Computed values

With TM, we obtain for ScSi2NbO8 [I-4m2] an electron effective mass m* of 1.95 mₑ.

Calculations on In2GaNAs2 [P3m1] with LDA yield a lowest optical phonon frequency at Γ (imaginary shown as negative) of 37.50 cm-1.

Calculations on Si2S3O [C2] with PET-OMAD-S (machine-learned potential) yield a mean phonon thermal conductivity κph at a temperature of 300 K of 9.561 W/(m·K) and an average κL at 300 K (isotopically pure) of 9.661 W/(m·K).

With PBEsol, we obtain for Ga3Pd2 [P-3m1] a formation energy of -0.56 eV/atom.